DFT results

hexagonal manganese monogermanide [#194] / r2SCAN+SOC / m_orb(Mn) for M ∥ c 0.010 μ_B / μ_orb of Mn (spins ∥ a) 0.016 μ_B
cubic Eu2FeH6 [#225] / r2SCAN+U / magnetic ordering (Curie) temperature 59 K / mean-field transition temperature TMF 73 K / Curie-Weiss temperature θCW 73 K / bandwidth of the spin-wave dispersion 8.5 meV / Dsw 16 meV Å²
beta-indium(II) selenide, conduction-band electrons / HSE06+SOC / maximum PF/τ at 300 K 1.4 ×10¹⁰ W/(m K² s) / maximum PF/τ at 600 K 4.3 ×10¹⁰ W/(m K² s) / maximum PF/τ at 900 K 15 ×10¹⁰ W/(m K² s)
trigonal In7Ga2 [#162] / r²SCAN / E_hull 74 meV atom⁻¹